First-principles data

Formula, Symmetry, Case, Functional, Remark, "Initial-state shift in Zr 3d core-electron binding energy (ΔCEBE) from its perfect-crystal value, for a single atom 2.0 Å from the defect center [eV]", "Initial-state shift in Zr 3d core-electron binding energy (ΔCEBE) from its perfect-crystal value, for a single atom 2.7 Å from the defect center [eV]", "Initial-state shift in Zr 3d core-electron binding energy (ΔCEBE) from its perfect-crystal value, for a single atom 5.7 Å from the defect center [eV]"
ZrSiO4, I41/amd, "N on O's site next to N on O's site, charge 0", DFT (r2SCAN), "such values missed their lab check, which had only other elements", -0.92, -0.13, 0.32